DFT results

crystal  symmetry  case  method  remark  result  experiment
orthorhombic Hf1 N4 W2  Pbcn, orthorhombic  -  r2SCAN  -  G 155 GPa; Young's modulus (Y) 394 GPa  -
Rb8Sr8BiV7O32  P1  -  r2SCAN  -  bulk modulus B_0 58 GPa  -
orthorhombic Cs1 Mn1 S3 Tb1  Cmcm, orthorhombic  -  r2SCAN+rVV10  -  bulk modulus B_0 32 GPa  -
monoclinic F1 H2 La1 O2  P2₁/m, monoclinic  -  r2SCAN  -  formation energy from the elements -2.63 eV atom⁻¹  -
cubic In4 Nb1  Im-3m, cubic  -  r2SCAN  -  bulk modulus B_0 64 GPa  -
tetragonal Mo1 S4  I4/mcm, tetragonal  -  r2SCAN+rVV10  -  largest site-resolved magnetic moment 1.17 Bohr magnetons; J_s 0.00 T; lowest energy among non-FM spin configurations, referenced to FM -155 meV per magnetic atom  -
orthorhombic C32 Gd1 Li1 N32 Ni8 Zn6  P222, orthorhombic  -  r2SCAN  the magnetic order is undecided  largest site-resolved magnetic moment 6.86 Bohr magnetons; J_s 0.06 T; lowest energy among non-FM spin configurations, referenced to FM 0.0 meV per magnetic atom  -
orthorhombic Ag2 Ir2 O7  Imma, orthorhombic  -  r2SCAN  -  formation energy from the elements -0.61 eV atom⁻¹  -
monoclinic C5 Sc1 V5  P2/m, monoclinic  H interstitial (Hᵢ)  r2SCAN  -  binding energy for single-H insertion 1.25 eV; change in cell volume induced by one extra hydrogen atom 0.4 Å3; M_tot(host cell + one H atom) − M_tot(host cell) 0.00 Bohr magnetons  -
monoclinic Ga1 Rb1 Se2  C2/c, monoclinic  (010) surface plane  r2SCAN+rVV10  -  E_vac − E_VBM 4.87 eV  -
Na3Sr2TaO6  Fddd  -  r2SCAN  -  formation energy from the elements -2.65 eV atom⁻¹  -
monoclinic La1 P2 Pt6 Sr1  P2/m, monoclinic  -  r2SCAN  -  mean atomic volume 18.4 A^3/atom  -
monoclinic Au3 Mg4 O12 Rb3 Sb2  C2/m, monoclinic  -  r2SCAN  -  D_calc 7.04 g/cm3; decomposition energy (negative if stable) 87 meV per atom; E_coh per atom 4.22 eV atom⁻¹  -
tetragonal B2 Ge1 W5  I4/mcm, tetragonal  -  r2SCAN  -  mean atomic volume 12.9 A^3/atom  -
trigonal C3 Pb2 Ti4  P-3m1, trigonal  (0001) surface plane  r2SCAN  -  surface energy per unit area 0.09 J/m2  -
orthorhombic Y3 Zn1  Pnma, orthorhombic  -  r2SCAN  -  G 21 GPa; Young's modulus (Y) 55 GPa  -
cubic Cd3 Hg1 S4  P-43m, cubic  -  the study of doping limits (r2SCAN+rVV10, against HSE06's band edges)  -  E_C − E_F at the n-type doping limit -0.49 eV  -
triclinic F4 O20 Sb1 Sr8 Ta3 Zn4  P-1, triclinic  (100) surface plane  r2SCAN+rVV10  -  surface energy per unit area 1.27 J/m2  -
trigonal Cu2 S3 Si1  P3₁, trigonal  -  r2SCAN  -  D_calc 4.00 g/cm3; decomposition energy (negative if stable) 11 meV per atom; E_coh per atom 4.09 eV atom⁻¹  Cu2 S3 Si1 (wurtzite, P63mc): density 3.81 g/cm³ (300 K, high-temperature allotrope)
cubic In4 Mg4 Ni4 Rh3 Ru1  P-43m, cubic  (210) surface plane, ISPIN = 1  r2SCAN  -  surface energy per unit area 1.72 J/m2  -
monoclinic Se3 Zr1  P2₁/m, monoclinic  -  optB86b-vdW  -  energy barrier for interlayer sliding 2.02 meV Å⁻²; energy barrier for interlayer sliding at the more resistant gap if two exist 2.02 meV Å⁻²  -
orthorhombic Ba1 K1 O6 Pd1 Ta1  Pnnm, orthorhombic  (001) surface plane  r2SCAN+rVV10  -  E_vac − E_VBM 6.03 eV  -
wurtzite-stannite Cu₂ZnGeS₄  Pmn2₁, orthorhombic  P dopant on a S site (PS)  the study of a defect (r2SCAN, against HSE06's band edges)  -  defect formation energy for a midgap Fermi level, minimized over the allowed atomic chemical potentials 0.93 eV  -
orthorhombic C3 Ta1 Ti2  Cmmm, orthorhombic  (001) surface plane, slab: large  r2SCAN  -  meta-GGA (r2SCAN) adsorption energy for *H -0.41 eV  -